Simulation summary

* potassium iron oxide (KFeO3) [R-3]: LAK largest atomic spin magnetic moment 2.680 μ_B